Computed values

With GGA-PBEsol, we obtain for a neutral Rh monovacancy (VRh) (next to 12 Rh) in CuRh3 [#187] (36-atom host supercell, Cu-rich regime) a formation energy E_f of 1.81 eV.
Calculations on a neutral Si monovacancy (VSi) (site 2 of 2) in ordered Sn0.6Si0.4 [#74] (30-atom host supercell, Sn-rich regime) with MACE-MPA-0 (machine-learned potential) yield a formation energy E_f of 1.52 eV.